Computed values

Q: What does PBEsol give for KPdS6I (P312, trigonal)?
A: The computed band gap is 0.0 eV.

Task: estimate the HSE06@PBE result for RbAgO (I4/mmm, tetragonal) (in the KAgO lattice).
Answer: computed band gap 3.0 eV

Task: estimate the PBE result for Hf2CoPtSi4 (Pm, monoclinic) ((001) plane strained biaxially by +4.5%, remaining dimensions unchanged).
Answer: computed band gap 0.0 eV

Q: What does mBJ give for TaNb3P4 (C2, monoclinic) (uniaxially strained by +2.25% along [100], zero transverse strain)?
A: The computed band gap is 0.0 eV.